| Crystal | Symmetry | Case | Theory | Remark | Calculated band gap [eV] |
|---|---|---|---|---|---|
| intermetallic Nb2Rh4ZnHg | Cmmm, no. 65 | - | r²SCAN | - | 0.00 |
| Pt2CuGa | P4/mmm | on the lattice of Pt2CuAl | HSE | - | 0.00 |
| Au2CuVTe4 (gold copper vanadium telluride) | P-42m, no. 111 | - | HISS | doubtful: the k-points may have missed a band edge, or a crossing of bands | 0.96 |
| ordered Cs1.5Rb0.5S | P-4m2, no. 115 | at a pressure of 0.5 GPa | HSE | - | 2.81 |
| Ca3AsBr3 | Pm-3m, no. 221 | - | WC | - | 1.58 |
| Li2TiF6 (lithium titanium fluoride) | P-31m, no. 162 | - | HSE | - | 6.88 |
| ordered Sr0.5Ca0.5Cl2 | P4/mmm, no. 123 | - | DSH | - | 7.98 |
| MgCu2GeTeSe3 | Cm, no. 8 | - | PBEsol0 | - | 1.62 |
| GeSi6C | P3m1, no. 156 | at the lattice parameters of SnSi6C | HSE | - | 0.00 |
| ScGa2AlN4 (scandium gallium aluminum nitride) | Amm2, no. 38 | uniaxially strained by +0.75% along [100] | GGA-PBEsol | - | 2.32 |
| Zr2TaNbO8F2 | P2, no. 3 | +1.5% (001) biaxial strain | HSE | - | 4.86 |
| Mo2CuRh | P4/mmm | - | optB88-vdW | - | 0.00 |
| Ag6TaNbS8 (silver tantalum niobium sulfide) | P-4m2, no. 115 | - | DD-r2SCANH | - | 3.31 |
| PbSiC | P-3m1, no. 164 | - | GGA-PBEsol | - | 0.00 |
| intermetallic IrPd3 | I4/mmm, no. 139 | - | HSE | - | 0.00 |
| Ga5AlP4Sb2 | Pmm2, no. 25 | +0.75% (001) biaxial strain | MS1 | - | 0.67 |
| α-TiAu | - | uniaxially strained by +1.6% along [001] | HISS | - | 0.00 |
| Cs2SrOsO6 | Fm-3m | - | MN15-L | - | 1.37 |
| Sr2AuP | R-3m | - | M06-SX | - | 0.96 |
| ZrSi5C6 | R3, no. 146 | at the lattice parameters of TiSi5C6 | DFT-LDA | - | 0.84 |
| Al5N2P3 | Imm2 | on the lattice of Al5N2As3 | BEEF-vdW | - | 0.26 |
| intermetallic ScNbCo4 | F-43m, no. 216 | +1% (110) biaxial strain | HSE | - | 0.00 |
| Sb2Al3As5 | I-4m2, no. 119 | at a pressure of 3 GPa | GAM | - | 0.00 |
| Sc2SSe2 | Immm, no. 71 | - | HSE12 | - | 1.53 |
| intermetallic NiAu2CuSn2 | Immm, no. 71 | uniaxial [001] strain of +2.25%, laterally clamped | GGA-PBEsol | - | 0.00 |
| NaSbSe3 | C2/m, no. 12 | - | AM05 | - | 0.98 |
| intermetallic FePtNi10 | C2/m, no. 12 | uniaxially strained by -2.4% along [010] | PBEsol+DMFT | - | 0.00 |
| intermetallic Sc2RuIn | P4/mmm, no. 123 | at a pressure of 3 GPa | HSE | - | 0.00 |
| ZrTiHf2O8 (zirconium titanium hafnium oxide) | Immm, no. 71 | - | HSE | - | 4.19 |
| ordered ZnSe0.8Te0.2 | C2/m, no. 12 | - | HSE | - | 0.00 |
| CaNb2O6 (calcium niobium oxide) | C2/m, no. 12 | - | r²SCAN | - | 4.18 |
| Sc2InAlN4 (scandium indium aluminum nitride) | Cm, no. 8 | - | GW (G₀W₀@HSE06) | - | 2.71 |